Computed values

SevenNet-l3i5 (machine-learned potential) predicts that SrPbSnTiO6 (I-4) has a heat of formation of -2.26 eV per atom.
DFT-PBE gives CdHfSi2O7 (C2) a heat of formation of -2.72 eV per atom.